Simulation summary

When solid C9H27B3N6 (SMILES CN(C)B1N(C)B(N(C)C)N(C)B(N(C)C)N1C) (P-1 molecular crystal with 2 formula units in the primitive unit cell) is calculated with rev-vdW-DF2, the mean B-N bond length is 1.451 Å, the shortest intermolecular H-H contact is 2.00 Å, the shortest intermolecular B-H contact is 2.79 Å and the shortest intermolecular C-B contact is 3.54 Å.